DFT results

Calculations on the (110) face of nickelphosphide (Ni3P) with RPBE yield an E_ads(N) from RPBE of 1.14 eV, an E_ads(O) from RPBE of 1.03 eV and a RPBE adsorption energy of N relative to that of O of 0.11 eV.

With RPBE, we obtain for the (0001) face of La4N2F in R-3m an E_ads(N) from RPBE of -1.11 eV.

With RPBE, we obtain for the (001) face of iron gallium boride (Fe3GaB) in C2/m an E_ads(N) from RPBE of 0.10 eV.

Calculations on the (010) face of cobalt silicide (Co3Si) in Cmmm (slab: large) with RPBE (remark: relaxed again to a c axis 14% longer than its try's) yield an E_ads(N) from RPBE of -0.78 eV, an E_ads(O) from RPBE of 0.08 eV and a RPBE adsorption energy of N relative to that of O of -0.87 eV.

With RPBE, we obtain for the (021) surface of Co16B15 in Cm (slab: large) an E_ads(N) from RPBE of -0.41 eV, an E_ads(O) from RPBE of -0.40 eV and a RPBE adsorption energy of N relative to that of O of -0.01 eV.

With RPBE, we obtain for the (116) surface of ScVGa4 in I-4m2 an E_ads(N) from RPBE of -1.00 eV.

Calculations on the (001) face of molybdenum arsenide (Mo5As4) in I4/m (slab: large) with RPBE yield an E_ads(N) from RPBE of -2.29 eV.

With RPBE, we obtain for the (110) face of Mg-Ni-Ir-In compound MgNiIrIn in F-43m an E_ads(N) from RPBE of -0.18 eV, an E_ads(O) from RPBE of 0.13 eV and a RPBE adsorption energy of N relative to that of O of -0.31 eV.

With RPBE, we obtain for the (101) face of rhenium phosphide (Re2P) in Pnma an E_ads(N) from RPBE of -0.95 eV.

With RPBE, we obtain for the (10-10) face of scandium arsenide (ScAs) in P6_3/mmc an E_ads(N) from RPBE of 0.94 eV.

With RPBE, we obtain for lanthanum iridium sulfide (La5IrS4) in I4/m (remark: −0.25 eV on another face) an E_ads(N) from RPBE of -0.49 eV.

With RPBE, we obtain for the (11-21) face of scandium cobalt silicide (ScCoSi) in P-62m an E_ads(N) from RPBE of -1.19 eV.

Calculations on the (100) surface of HoNi4In in F-43m with RPBE yield an E_ads(N) from RPBE of -0.10 eV.

With RPBE, we obtain for the (100) surface of Ba2BiO in I4/mcm (remark: relaxed again to a volume 9% larger than its try's) an E_ads(N) from RPBE of 1.47 eV.

Calculations on the (011) face of La-Ni-Zn compound LaNi2Zn3 in Amm2 with RPBE yield an E_ads(N) from RPBE of -1.14 eV.

Calculations on the (001) surface of UHf3C4 in P4/nmm with RPBE yield an E_ads(N) from RPBE of -1.27 eV.